{"formula": "H atom transfer from adsorbed SiH2I2 to the Si-terminated Mo5Si3(110) surface, leaving SiHI2*", "xc": "rev-vdW-DF2", "remark": "this method missed its lab check; it probably has a faster way to split; further bonds break past the saddle", "activation barrier from the adsorbed reactant [eV]": 0.85, "energy of the transition state relative to the gas-phase reactant [eV]": -1.22}
{"formula": "bilayer of α-In2Se3-type In2S3 (fourfold side down) on α-In2Se3-type In2S3 (fourfold side up) in AcBbA AbBcA stacking", "case": "under 2 GPa of vertical compressive stress, atomic planes lettered upward, capitals mark anions", "xc": "r²SCAN+rVV10", "remark": "not checked against measurements; a layer's own planes slip at some shifts, so it may keep its form only by symmetry", "energy (enthalpy) relative to AcBbA BcCaB stacking [meV per unit cell]": 207.07, "interlayer spacing between the facing atomic planes [Å]": 3.458}